DFT results

When the sodium niobium oxide NaNb₃O₈ in Ibam, no. 72 is calculated with G0W0@r2SCAN (with r2SCAN's spin-orbit coupling added), the calculated minimum direct band gap (G0W0+SOC) is 3.94 eV and the calculated minimum direct gap minus fundamental gap from G0W0 with spin-orbit coupling is 0.05 eV.
When the magnesium zirconium oxide MgZr₂O₅ in Cmcm, no. 63 is calculated with G0W0@r2SCAN (with r2SCAN's spin-orbit coupling added), the calculated minimum direct band gap (G0W0+SOC) is 7.01 eV and the calculated minimum direct gap minus fundamental gap from G0W0 with spin-orbit coupling is 0.12 eV.